formula	space group	system	functional	result
Ga3NAs2	Pmm2	neutral N vacancy, 24-atom cell, from the pure elements	DFT-PBEsol	defect formation energy 1.43 eV
Ti8Al2CN5	P-3m1, #164	substitutional Zn on the Al site (Zn_Al), 25% Zn	BEEF-vdW	density of states within about 0.4 eV of the Fermi level 0.401 states/eV per atom